Simulation summary

Rb2Li2ZrS4 in C2 by MACE-MPA-0 (machine-learned potential) → enthalpy of formation -1.29 eV per atom